* gas-phase dissociative electron attachment e⁻ + SiCl2(OtBu) → SiCl2⁻ + OtBu: CCSD(T)//ωB97X-D3(BJ) (remark: not checked against measurements) thermodynamic threshold energy at 0 K 2.01 eV
* the gas-phase dissociative ionization e⁻ + Mg(OAc)2 → Mg(OAc) + OAc⁺ (rearranged) + 2 e⁻: CCSD(T)//ωB97X-D3(BJ) (remark: not checked against measurements) thermodynamic threshold energy at 0 K 13.34 eV
* gas-phase dissociative ionization e⁻ + Y(NH2)(OEt)2 → Y(OEt)2 + NH2⁺ + 2 e⁻: PBE0-D3(BJ)//ωB97X-D3(BJ) (remark: not checked against measurements) thermodynamic threshold energy at 0 K 14.95 eV
* gas-phase dissociative ionization e⁻ + Si(OMe)2(OiPr) → Si(OMe)(OiPr)⁺ + OCH3 + 2 e⁻: CCSD(T)//ωB97X-D3(BJ) (remark: not checked against measurements) thermodynamic threshold energy at 0 K 11.25 eV
* gas-phase dissociative ionization e⁻ + Cr(CO)4(SMe2) → Cr(CO)3(SMe2) + CO⁺ + 2 e⁻: r²SCAN-D4//ωB97X-D3(BJ) (remark: not checked against measurements) thermodynamic threshold energy at 0 K 15.80 eV
* gas-phase dissociative electron attachment e⁻ + Co(CO)(NO)(PMe3) → Co(CO)(PMe3) + NO⁻: r²SCAN-D4//ωB97X-D3(BJ) (remark: not checked against measurements) thermodynamic threshold energy at 0 K 2.28 eV
* gas-phase dissociative electron attachment e⁻ + W(CO)4(PMe3) → W(CO)4⁻ + PMe3: ωB97M-V//ωB97X-D3(BJ) (remark: not checked against measurements) thermodynamic threshold energy at 0 K 0.30 eV
* reaction Y(NCO)3(g) + e⁻ → Y(NCO)2(g) + NCO⁺(g) + 2e⁻: PBE0-D3(BJ)//ωB97X-D3(BJ) (remark: not checked against measurements) thermodynamic threshold energy at 0 K 16.93 eV